DFT results

## reaction Hf(CpH)(NH2)Cl2* → Hf(CpH)(NH2)Cl* + Cl* on Hf/N-terminated HfN(100)
rev-vdW-DF2 results
Hf-Cl bond length in the transition state (breaking bond): 3.40 Å
TS imaginary mode frequency with a frozen slab (absolute value): 48 cm^-1
total net Bader charge of the adsorbed species in the TS geometry: -1.24 e
change in forward activation energy on including zero-point energy: -0.04 eV